Calculated properties

Compound & Space group & System & Functional & Electron work function [eV] \\
\hline
tetragonal PrTeCl & P4/nmm & (100) facet, film thickness 4.4 Å & PBEsol+SOC & 5.04 \\
rhombohedral V4Cr & R-3m & (10-11) facet, film thickness 10.3 Å & r2SCAN+rVV10 & 3.79 \\
monoclinic PtNi3Si4 & P2_1/m & (010) facet, film thickness 8.5 Å & MVS & 4.82 \\
RhNiP & P-62m & (10-10) surface, 10.2 Å film & optB88-vdW & 5.04 \\
tetragonal CuAu5Sn4 & I4 & (110) facet, film thickness 17.8 Å & r2SCAN+SOC & 4.42 \\
orthorhombic ScWO4 & Cmmm & (010) facet, film thickness 10.4 Å & MS-PBEl & 3.96 \\
MgRuGa & - & (100) thin film, ca. 10 Å thick, in the ordered crystal's own setting & r2SCAN & 4.26 \\
monoclinic Pt3Pd7 & C2/m & (100) facet, film thickness 6.9 Å & LDA & 5.09 \\
MoRu2Al & - & (110) thin film, around 8 angstroms thick, outermost ruthenium swapped out for cobalt & PBEsol & 4.77 \\
tetragonal Pt7SnSb2 & I4/mmm & (100) facet, film thickness 7.9 Å & BEEF-vdW & 4.86 \\
Y2PdGa2 & C2/m & (010) surface, 4.3 Å film & BEEF-vdW & 3.66 \\
trigonal PdNi3In6 & P3m1 & (11-20) facet, film thickness 4.4 Å & PBEsol & 4.37 \\
tetragonal TiMoSn & I4/mmm & (110) facet, film thickness 4.4 Å & SCAN+rVV10 & 4.26 \\
orthorhombic HfNiP & Pnma & (010) facet, film thickness 7.3 Å & HSE06 & 4.05 \\
VW2Cr3 & P4/mmm & (110) surface, 6.3 Å film & PBEsol & 4.95 \\
rhombohedral TiAu3Zn3 & R-3 & (10-11) facet, film thickness 11.0 Å & LDA & 4.43 \\
orthorhombic Ca2YAu3 & Cmmm & (010) facet, film thickness 15.2 Å & PBEsol & 2.97 \\
hexagonal La3Pt2NiSn3 & P-62m & (10-10) facet, film thickness 13.1 Å & PBEsol & 2.90 \\
BaIn3Bi & - & (100) thin film, with a thickness of about 7 Å & PBEsol+D3(BJ) & 3.60 \\
tetragonal Sc2GaSn3 & I4_1/amd & (001) facet, film thickness 7.5 Å & TM & 4.28 \\
orthorhombic CaZn2GaAl & Imm2 & (100) facet, film thickness 12.2 Å & r2SCAN & 4.01 \\
orthorhombic V5Cu & Cmmm & (010) facet, film thickness 6.0 Å & HSE06 & 4.84 \\
monoclinic Fe2PtNi4 & Cm & (010) facet, film thickness 5.1 Å & r2SCAN+rVV10 & 4.51 \\
La2Rh2In & P4/mbm & (100) surface, 11.4 Å film & r2SCAN & 2.45 \\